compound, symmetry, case, method, remark, result
β-Si3N4(0001) surface with 6.0 NH2 and 6.0 NH groups per nm², -, "B atom (in BClH2N; bonded to N and Cl, and to N of the surface) of the adsorbed product of the step N-BCl2* + NH3 → N-BCl(NH2)* + HCl (earlier: BCl3 binds at N-H and loses Cl as HCl), coverage 0.67 per nm²", r2SCAN ΔSCF on r2SCAN+rVV10 geometries, not checked against measurements; the product may have lower forms, B 1s binding energy shift relative to B bonded to 3 Cl in gas-phase BCl3 -4.79 eV; initial-state contribution to the boron 1s chemical shift from boron with 3 bonded chlorine neighbours in BCl3 vapour -3.89 eV; final-state contribution to the B 1s core-level shift relative to B bonded to 3 Cl in gas-phase BCl3 -0.90 eV
cubic boron monoarsenide, -, "Si_B, charge +1, atom: B with 4 As at 2.06 to 2.07 Å, 3.4 Å from the defect", r2SCAN ΔSCF, "such values missed their lab check, which had only other elements", B 1s binding energy shift with respect to the pristine bulk 0.46 eV; B 1s initial-state CLS vs. defect-free bulk 0.47 eV; ΔE_B(B 1s) due to final-state effects (vs. the pristine host) -0.01 eV
clean NiAl(110), -, "B atom (in B2H5; bonded to 3 H and B, and to Ni and Al of the surface) of reacted B2H6 (split into B2H5 (on Al and Ni) and H (on Ni)), coverage 1.08 per nm²", r2SCAN ΔSCF on r2SCAN+rVV10 geometries, not checked against measurements; other products may be lower, ΔBE(B 1s) vs. B bonded to 4 H and B in B2H6(g) after adding Φ of the adsorbate-free surface -3.23 eV; ΔBE_initial(B 1s) vs B bonded to 4 H and B in gas-phase B2H6 (adsorbate-free surface WF added) 0.41 eV; final-state contribution ΔE_final to the B 1s BE shift from B bonded to 4 H and B in gaseous B2H6 (vacuum-referenced by adding the adsorbate-free surface's work function) -3.64 eV
bare TiN(100), -, "B atom (bonded to 3 F, and to N of the surface) of intact adsorbed BF3, coverage 0.86 per nm²", r2SCAN ΔSCF on r2SCAN+rVV10 geometries, not checked against measurements, "boron 1s core-electron binding energy shift (ΔCEBE) from B bonded to 3 F in gaseous BF3, after addition of the work function of the surface without adsorbate -5.83 eV; initial-state B 1s binding energy shift (vs. B bound to 3 F in gaseous BF3, work function of the adsorbate-free surface added) -1.89 eV; relaxation contribution to the B 1s chemical shift relative to B bonded to 3 F in the free BF3 molecule, after addition of the adsorbate-free substrate's work function -3.94 eV"
OH-covered 4H-SiC (0001) face (one OH per topmost silicon atom), -, "B atom (bonded to 3 F, and to O of the surface) of intact adsorbed BF3, coverage 1.02 per nm²", PBEsol ΔSCF on r2SCAN+rVV10 geometries, not checked against measurements; an idealized termination, B 1s binding energy shift relative to B bonded to 3 F in gas-phase BF3 -3.49 eV
α-quartz silicon dioxide, P3221, "B_Si–Li_i, charge 0, atom: B with 4 O at 1.44 to 1.52 Å and 1 Li at 2.42 Å, part of the defect", PBEsol ΔSCF on r2SCAN geometries, "such values missed their lab check, which had only other elements", ΔE_B(B 1s) relative to B_Si (q = -1) 1.33 eV
"Ir(111), with a quarter layer of O in fcc hollows (2×2)", -, "B atom (in B2H4; bonded to 2 H and B, and to O and Ir of the surface) of reacted B2H6 (split into B2H4 (on Ir and O) and 2 × H (on Ir)), coverage 0.98 per nm²", RPBE ΔSCF on r2SCAN+rVV10 geometries, not checked against measurements; other products may be lower, ΔBE(B 1s) vs. B bonded to 4 H and B in B2H6(g) after adding Φ of the adsorbate-free surface -1.42 eV
h-boron nitride, P63/mmc, "H_i–H_i, at the measured lattice, charge 0, atom: B with 3 N at 1.45 Å, 2.3 Å from the defect", HSE06 ΔSCF on r2SCAN geometries, "such values missed their lab check, which had only other elements", B 1s binding energy shift with respect to the pristine bulk 0.03 eV